## AlHF$_2$* → AlHF* + F* on Ir(111)
optB88-vdW//rev-vdW-DF2 results
remark: the same calculation in rev-vdW-DF2 missed its lab check; no saddle was found on the path; the top lies below the separated reactants or products
highest energy on the proposed pathway, relative to the vapour-phase reactant: -1.40 eV